An O atom (of a hydroxyl; neighbours Zn at 2.01 Å (which has 4 O), In at 2.28 Å (6 O), In at 2.30 Å (5 O); H at 0.987 Å; 0.99 Å from the defect) at interstitial H (charge +1; as a hydroxyl; nearest metals Zn at 2.4 Å, In at 2.6 Å, In at 2.7 Å, Zn at 2.9 Å and Zn at 3.0 Å) in a-InGaZnO4 (cooling rate 3 K/ps) was studied in HSE06 on r2SCAN geometries (remark: such values missed their lab check; a learned potential made the glass), where its electric quadrupole coupling constant C_Q of the O-17 nucleus equals -4.98 MHz and its asymmetry parameter of the nuclear quadrupole interaction equals 0.30.